According to r2SCAN, a hexagonal Ni3In(0001) slab (P63/mmc) (10.4 Å thick film) has a net magnetization of 0.31 μB per atom.
According to HSE06, tetragonal DyNi2Si2 (I4/mmm) has a net magnetization of 1.04 μB per atom.
According to r2SCAN, a rhombohedral FePt4(10-11) slab (R-3m) (9.4 Å thick film) has a net magnetization of 0.79 μB per atom.
According to PBEsol, a film, in (100) orientation, of CaFeNiAs2 (ca. 8 Å thick) (remark: not the ground state) has a net magnetization of 0.28 μB per atom.
At the r2SCAN level, a rhombohedral VTlF2(11-20) slab (R-3m) (6.5 Å thick film) shows a net magnetization of 0.76 μB per atom.
According to optB88-vdW, an orthorhombic Fe3Al2B2(1 1 0) slab (Cmmm) (8.5 Å thick film) has a net magnetization of 0.53 μB per atom.
According to PBEsol+SOC, hexagonal Co3Ru3Ge2Si (P-62m) has a net magnetization of 0.62 μB per atom.
At the PBEsol level, a monoclinic Co2Pd3Ni4(0 0 1) slab (C2/m) (5.5 Å thick film) shows a net magnetization of 0.87 μB per atom.
At the PBEsol level, L12 TiCo3 (Pm-3m) shows a net magnetization of 0.57 μB per atom.
At the r2SCAN level, Fe2Co3Ni4 (C2/m) shows a net magnetization of 1.55 μB per atom.
At the r²SCAN+rVV10 level, trigonal Pt7Ni2 (P-31m) shows a net magnetization of 0.47 μB per atom.
According to r2SCAN, a tetragonal YbMn2Ge2(1 0 0) slab (I4/mmm) (5.8 Å thick film) (remark: 4f moments left out) has a net magnetization of 1.27 μB per atom.